lithium barium bismuth oxide Li₂BaBi₄O₁₂ (R3̄)
functional: r²SCAN+rVV10
total magnetic moment per atom: 0.00 μB/atom

silver indium fluoride Ag₃InF₆ (P3̄1c)
functional: DD-RSH-CAM with spin-orbit coupling
calculated difference between the lowest direct and fundamental band gaps (E_dir − Eg) in DD-RSH-CAM: 0.01 eV